2H-MoSe$_{2}$ (P6$_{3}$/mmc, #194), interstitial cobalt atom
functional: r²SCAN+rVV10
d$_{min}$(Co–Se), q = +1: 2.25 Å
d$_{min}$(Co–Se), q = 0: 2.22 Å

Al(C$_{2}$H$_{5}$)Cl on Al-terminated ZrAl$_{3}$(110) with the ZrAl₃-type (D0₂₃) structure
functional: rev-vdW-DF2
aluminum–chlorine bond length in the adsorbate: 2.40 Å

hydroxylated ($\bar{1}$11) surface of monoclinic ZrO$_{2}$ with 4.5 bridging OH groups per nm², surface O atom (bonded to H and Zr, and to Si of the adsorbate; 0.9 Å above the adsorbate-free surface's top heavy atom) beside intact adsorbed Si(nPr)Cl3, θ = 0.75 nm⁻²
functional: r²SCAN+rVV10
remark: partly dissociated, with a bond stretched by over 18%; at best metastable, as a reacted form is lower; a bond of the surface opens
bond distance R(O–H): 0.96 Å
bond distance R(O–Zr): 2.19 Å
O–Si(ads) bond length: 1.79 Å

amorphous Ga2O3, reaction Ga-O + H2 → Ga-H + H-O of one molecule with one Ga-O bond, at one 1.78 Å bond picked for a low transition state and for a low product, with the attacked Ga bonded to 4 O, and the leaving O to 2 Ga at an angle of 140° to the bond, at the transition state
functional: r²SCAN+rVV10
remark: a learned potential made the glass; reducing the cations instead may be far more favourable; the attacked bond doesn't fully break
Bader effective charge of the Ga being attacked: 1.94 e
Bader charge of the leaving oxygen: -1.25 e
QTAIM charge of the molecule's attacking H atom: -0.40 e
atoms-in-molecules (AIM) net charge of the transferred hydrogen: 0.40 e

gaseous MgCl(SH), name: chloro(sulfanyl)magnesium
functional: binary-encounter-Bethe (BEB) theory on Hartree-Fock orbitals with an ωB97M-V threshold
remark: this method missed its lab check
maximum of the total ionization cross section σ$_{ion}$(E) for electron collisions: 9.94 Å²

reaction CoCp(CO)2* → Co(CO)2* + (Cp)* on Co/Si-terminated CoSi(100) precovered with 6.4 Cl per nm², simulation cell of 1.56 nm² in the surface plane
functional: harmonic transition-state theory on optB88-vdW//rev-vdW-DF2
remark: the same calculation in rev-vdW-DF2 missed its lab check on clean surfaces' barriers; the surface itself rearranges; the layer rearranges into a higher form than its reference, and a lower one may exist; DFT didn't follow the whole path; may be too fast, as any rise to the separated fragments isn't counted
log10 of the forward rate constant in s⁻¹ at 200 °C: -2.7
log10 of the forward rate constant in s⁻¹ at 300 °C: 0.1
log10 of the forward rate constant in s⁻¹ at 400 °C: 2.0

AlN(0001) with 3/4 ML of F (1 ML = one per top-layer Al atom), Hf atom (bonded to 4 N, and to 2 F of the surface) of intact adsorbed Hf(NMe2)4, θ = 1.00 nm⁻²
functional: PBEsol ΔSCF on r²SCAN+rVV10 geometries
remark: its lab check passed, but had no case like this; the slab has an unscreened polarization field; partly dissociated, with a bond stretched by over 18%; the slab's own field lowers the top's lines by roughly 0.55 eV against the substrate's; its calibration, in a metal, may not carry over; a bond of the surface opens; less sure for a transition metal in a compound
Hf 4f7/2 binding energy (referenced to the vacuum level of the adsorbate-free surface, calibrated to one measured line): 21.91 eV

a-Ga-Zn-O (cation ratio Ga:Zn = 2:1), O atom (of a hydroxyl; neighbours Ga at 1.89 Å (which has 5 O); H at 0.963 Å; 0.96 Å from the defect) at interstitial H (charge -1; as a hydroxyl; nearest metals Ga at 2.4 Å, Zn at 2.7 Å, Ga at 2.8 Å, Ga at 3.0 Å and Ga at 3.0 Å)
functional: LAK on r²SCAN geometries
remark: such values missed their lab check; a learned potential made the glass; metals trap two of the electrons
¹⁷O quadrupole coupling C_Q (eQV_zz/h): -7.82 MHz
EFG asymmetry parameter η: 0.55